Computed values

Calculations on the reaction N-Zr(NEtMe)3* + NH3 → N-Zr(NH2)(NEtMe)2* + HNEtMe (co-reactant's ligand exchange; following N-H* + Zr(NEtMe)4 → N-Zr(NEtMe)3* + HNEtMe; the grafted Zr is bonded to one NH and one NH2 of the surface) on β-phase Si3N4(0001) with surface group densities of 6.0 nm⁻² (NH2) and 6.0 nm⁻² (NH) (cell cross-section 1.50 nm² parallel to the surface) with r²SCAN+rVV10 yield a length of the new Zr-N bond in the product of 2.07 Å.